Simulation summary

When a free-standing (100) film of 3 cation layers cut from body-centred tetragonal (P42/mnm) GaN (indexed on a 5.5 × 5.5 × 3.2 Å cell, bare) is calculated with one-shot HSE06 on r2SCAN+rVV10 orbitals and geometries (remark: not checked against measurements; the k-mesh can miss a band edge), the bulk-referenced electron affinity (average of the two surfaces) is 3.29 eV. When the arsenic–molybdenum neutral-atom pair in isolation (lowest electronic state found, spin-unrestricted) is calculated with scalar-relativistic r2SCAN, the net number of unpaired electrons at 1.3 Å is 3, the net number of unpaired electrons at 1.4 Å is 3, the net number of unpaired electrons at 1.5 Å is 3, the net number of unpaired electrons at 1.6 Å is 3, the net number of unpaired electrons at 1.8 Å is 3 and the net number of unpaired electrons at 2 Å is 3. We ran ωB97M-V//ωB97X-D3(BJ) on gaseous MoBr(CO)2 (name: bromodicarbonylmolybdenum) (remark: a ground state's spin is unsure) and found that its ground-state multiplicity is 4. When polar orthorhombic (Pca21) Hf0.5Zr0.5O2 with Ba on 3.12% of the cation sites and compensating vacancies on 1.56% of the O sites ((111) film at +3% biaxial strain, one quasi-random Zr16Hf15BaO63 cell, single domain, axis 1 the long one and 3 along the polarization as counted from fluorite) is calculated with DFT (r2SCAN) (remark: not checked against measurements; functionals disagree widely), the piezoelectric modulus d33,f of a laterally clamped film along the surface normal is -2.45 pm/V. We ran transition-state theory on PBEsol on a single Rh adatom at a B step (with a triangular microfacet), with Ni in every second site of its edge, of Rh(111) (remark: the same calculation in r2SCAN+rVV10 missed its lab check on barriers; functionals disagree on its spin; the added element's arrangement is assumed) and found that its per-path rate constant for hopping along the foot of the step at 25 °C is 350 s⁻¹, its per-path rate constant for hopping along the foot of the step at 100 °C is 30000 s⁻¹, its per-path rate constant for hopping along the foot of the step at 250 °C is 4.8e+06 s⁻¹ and its per-path rate constant for hopping along the foot of the step at 400 °C is 8e+07 s⁻¹. When a surface Ni atom (bonded to 4 Si, and to C and Al of the adsorbate; 0.3 Å above the adsorbate-free surface's top heavy atom) beside intact adsorbed AlMe3 on bare NiSi(010), in the setting Pnma, whose b is the shortest axis (coverage 0.89 per nm²) is calculated with PBEsol ΔSCF on r2SCAN+rVV10 geometries (remark: its lab check passed, but had no case like this; the thin slab distorts; the surface is metastable, as it has a lower form; its calibration, in a metal, may not carry over; at best metastable, as a reacted form is lower), the Ni 2p3/2 core-level binding energy (CLBE, Fermi-level reference, aligned to one measured peak) is 853.16 eV. When Mg_3 on clean Ti-terminated TiN(111) (lowest form found, unreacted with the surface) is calculated with r2SCAN+rVV10 (remark: this method missed its lab check; the program warned about an electronic state; the slab's magnetism may be an artefact; a cluster changed between flat and heaped in this method; the heaped form may be barely stable, or a saddle), the dissociation energy for loss of one atom as an isolated adatom is 0.15 eV. When monoclinic HfO2 (P21/c) alloyed with Lu and Ta at 12.5% and 12.5% of the metal sites, respectively (stress-free, one quasi-random Hf24Lu4Ta4O64 cell) is calculated with hybrid DFT (HSE06) (remark: not checked against measurements), the pseudocubic lattice parameter, shortest axis is 5.132 Å, the second-longest pseudocubic lattice parameter is 5.183 Å and the longest pseudocubic lattice constant is 5.307 Å. We ran B2GP-PLYP-D3(BJ)//ωB97X-D3(BJ) on the gas-phase ion-pair formation e⁻ + GeMe(OMe)3 → GeMe(OMe)2⁺ + OCH3⁻ + e⁻ (remark: not checked against measurements) and found that its thermochemical threshold at 0 K is 9.02 eV. We ran harmonic transition-state theory on optB88-vdW//rev-vdW-DF2 on the reaction Ru(Me-amd)2* → Ru(CH3NC(CH3)NCH2)(Me-amd)* + H* on Ru(0001) (Me-amd: N,N'-dimethylacetamidinate) (remark: the same calculation in rev-vdW-DF2 missed its lab check on barriers) and found that its log10(k_1/s⁻¹), forward step, T = 200 °C is 8.7, its log10(k_1/s⁻¹), forward step, T = 300 °C is 9.5, its log10(k_1/s⁻¹), forward step, T = 400 °C is 10.0 and its log10 of the site-normalized backward rate constant in s⁻¹ at unit coverages, 300 °C is 5.5. When the reaction O-H* + AlEt3 → O-AlEt2* + C2H6 (first ligand exchange) on hydroxylated monoclinic ZrO2(001), with 7.5 bridging OH per nm² (1.07 nm² cell) is calculated with RPBE//r2SCAN+rVV10 (remark: not checked against measurements), the adsorption energy prior to reaction, negative for binding is 0.18 eV, the reaction energy from separated reactants to separated products is -1.37 eV, the energy of the separated products relative to the separated reactants, at the best site found is -2.11 eV, the reaction energy from separated reactants to adsorbed products, before desorption is -1.16 eV and the desorption energy of the gas-phase product is -0.21 eV. When the reaction WO2F2* → WO2F* + F* on Si-terminated tetragonal WSi2(112) is calculated with RPBE//rev-vdW-DF2 (remark: the barrier may be too low, as DFT didn't follow the whole path), the E_a from the adsorbed reactant is 0.46 eV and the transition-state energy referenced to the vapor-phase reactant is -1.34 eV.